First-principles data

crystal  space group  case  method  remark  surface energy [J/m²]
SrIr2As2  I4/mmm  (001) surface  r2SCAN+rVV10  -  0.82
tetragonal Be2CaN2  I4/mcm  (001) slab  DFT (r2SCAN)  may be polar  2.12
NaTi9Ta4NS25  P3  (0001) surface  DFT (r2SCAN)  -  0.06
trigonal K3SbO  P3m1  (01-11) slab  r2SCAN+rVV10  perhaps lowered by a distortion  0.24
CuAu2  I4/mmm  (001) surface  DFT (r2SCAN)  -  0.84
orthorhombic Ac2O3  Pnma  (013) slab  r2SCAN+rVV10  -  0.97
orthorhombic V2CuO6  Pbam  (110) slab  r2SCAN+U+rVV10  -  0.25
tetragonal Zr2Ba3O6  I4/mmm  (101) slab  DFT (r2SCAN)  -  0.83
Ba2Sr2BiNi8V7O32  P1  (10-1) surface  r2SCAN+U  -  0.88
rhombohedral IrLa3O6  R-3  (21-31) slab  DFT (r2SCAN)  may be polar  0.97
trigonal SbSeO3F3  P-3  (0001) slab  r2SCAN+rVV10  -  0.10
monoclinic BeF2  C2/m  (110) slab  r2SCAN+rVV10  -  0.48